Computed values

potassium dichloroargentate(I) (KAgCl₂) (space group P4̄m2) | DFT-PBEsol | crystal density 3.479 g cm⁻³ | average nearest-neighbour interatomic distance 2.724 Å | unit cell dimension a 5.144 Å | lattice parameter c 3.930 Å | average of the 4 shortest interatomic distances from the K site 3.175 Å
ordered Mg₀.₅Zn₀.₅O (space group R3̄m), uniaxial [0001] strain of +1.6% | PBEsol on HSE06 bands + spin-orbit coupling | electron mobility averaged over all directions at 300 K 214.2 cm2/V·s | electron mobility along the stress direction at 300 K 219.4 cm2/V·s | average μe perpendicular to the stress direction at T = 300 K 211.6 cm2/V·s